PBEsol predicts that Cu2AsBr in P3m1 (+3% uniaxial strain along [11-20]) has a DOS within ~0.2 eV of E_F of 0.343 states/eV per atom, a mean magnitude of the group velocity on the Fermi surface of 5.197 10⁵ m/s, an energy difference ΔE with respect to the unstrained lattice of 0.982 meV/atom and an axial stress under uniaxial loading (tensile positive) of 0.553 GPa.
AM05 predicts that CdCuO2 in P4/mmm (on the lattice of CaCuO2) has a DOS within ~0.2 eV of E_F of 0.198 states/eV per atom and a mean magnitude of the group velocity on the Fermi surface of 5.997 10⁵ m/s.
WC predicts that SnSeTe in P-3m1 (on the lattice of WSeTe) has a DOS within ~0.2 eV of E_F of 0.563 states/eV per atom.
PBE predicts that RbTl2Bi in Fm-3m (+1.6% biaxial strain in the (001) plane) has a DOS within ~0.2 eV of E_F of 0.180 states/eV per atom, a mean magnitude of the group velocity on the Fermi surface of 5.542 10⁵ m/s, an energy difference ΔE with respect to the unstrained lattice of 1.109 meV/atom and a mean in-plane normal stress in the tension-positive convention of 0.352 GPa.